First-principles data

Q: What does HSE06 hybrid DFT give for W on Al's site in wurtzite AlN [P63mc] (charge 0, spin 3/2, about Cs symmetry, nucleus: Al with 4 N at 1.87 to 1.90 Å, 3.18 Å from the atom with the most spin, mean of 2 alike) (remark: the ground state is unsure; the isotropic part lacks core polarization)?
A: The smallest-magnitude principal component of A(²⁷Al) is 11.2 MHz, the principal ²⁷Al hyperfine coupling of second-largest magnitude is 11.6 MHz and the ²⁷Al principal hyperfine constant A_ii (largest in magnitude) is 14.1 MHz.